With r2SCAN, we obtain for an O vacancy near the monoclinic-ZrO₂(001)/amorphous-SiO₂ interface (1.8 Å from interface 2 on the m-ZrO₂ side, 3-fold Zr-coordinated site) (remark: one site in one model; one charge is only metastable; the same calculation in HSE06 missed its lab check) a CTL (0/-1) relative to the m-ZrO₂ VBM of 4.36 eV.